Fe2Mn5S8 (Cm) by DFT-r2SCAN -> magnetisation with spins free to turn 0.39 T, lead of the lowest order, collinear or not, over parallel spins 335 meV per magnetic atom
GaFeO3 (P6_3/mmc) by r2SCAN+U -> magnetisation with spins free to turn 0.00 T, net moment per magnetic atom with spins free to turn 0.00 μB
Fe2Bi4O9 (C2) by r2SCAN+rVV10 -> magnetisation with spins free to turn 0.00 T, lead of the lowest order, collinear or not, over parallel spins 316 meV per magnetic atom
V3Ti4SrO12 (C2/m) by r2SCAN+U -> magnetisation with spins free to turn 0.02 T, net moment per magnetic atom with spins free to turn 0.12 μB
CsFeO2 (P42/mnm) by r2SCAN+U -> magnetisation with spins free to turn 0.00 T, lead of the lowest order, collinear or not, over parallel spins 323 meV per magnetic atom
Fe3SbO6 (P-3) by r2SCAN+U+rVV10 -> magnetisation with spins free to turn 0.00 T, net moment per magnetic atom with spins free to turn 0.00 μB
Fe2W3O12 (Pc) by r2SCAN+U -> magnetisation with spins free to turn 0.00 T, net moment per magnetic atom with spins free to turn 0.00 μB
Re3Ti5Sr8O24 (Pm-3m) by r2SCAN+U -> magnetisation with spins free to turn 0.00 T, lead of the lowest order, collinear or not, over parallel spins 168 meV per magnetic atom
MnS2 (P-3m1) by r2SCAN+rVV10 -> magnetisation with spins free to turn 0.00 T, net moment per magnetic atom with spins free to turn 0.00 μB
MoFe2O6 (C2) by r2SCAN+U -> magnetisation with spins free to turn 0.00 T, net moment per magnetic atom with spins free to turn 0.00 μB
MnFe6In4AlO18 (Pnnm) by r2SCAN+U+rVV10 -> magnetisation with spins free to turn 0.10 T, lead of the lowest order, collinear or not, over parallel spins 217 meV per magnetic atom
MnCuLiSe2 (P3m1) by DFT-r2SCAN -> magnetisation with spins free to turn 0.00 T, net moment per magnetic atom with spins free to turn 0.00 μB